DFT results

We ran r2SCAN ΔSCF on r2SCAN+rVV10 geometries on a surface F atom (bonded to 2 Hf; level with the adsorbate-free surface's top heavy atom; one of 2 alike) beside intact adsorbed HfCp(NMe2)3 on fluorinated (-111) surface of monoclinic HfO2 with 18.3 F atoms per nm² (coverage 0.76 × 10¹⁴ cm⁻²) (remark: its lab check passed, but had no case like this; the surface is metastable, as it has a lower form; a bond of the surface opens) and found that its BE(F 1s) relative to E_vac of the surface prior to adsorption (single-line experimental calibration) is 693.08 eV.